Computed values

1. NiPdTe (Pnma): r2SCAN meta-GGA magnetic moment per atom 0.00 μB/atom